Ge₄Se₅O₃ (P1) / PBE0-1/3 / calculated band gap 3.86 eV
calcium magnesium selenide CaMg₅Se₆ (C2/m), (0 1 0) facet, thickness t = 17.6 Å / DFT-r2SCAN / calculated band gap 1.58 eV
Co-Ag compound CoAg (P-3m1), (10-10) facet, thickness t = 4.7 Å / DFT-HSE06 / calculated band gap 0.00 eV
V3S4 (C2/m), (110) surface, 6.1 Å film / DFT-r2SCAN (remark: not the ground state; doubtful) / calculated band gap 0.00 eV
NiAgAl3 (R3m), (11-20) surface, 4.2 Å film / DFT-PBEsol / calculated band gap 0.00 eV
Ag₄Ga₄Se₇S (P1) / DFT-r2SCAN / calculated band gap 1.04 eV
Rh-Pd compound RhPd₄ (C2/m) / HISS / calculated band gap 0.00 eV
Ti-Nb-Al compound TiNbAl (P6₃/mmc), (11-20) facet, thickness t = 9.2 Å / DFT-r2SCAN / calculated band gap 0.00 eV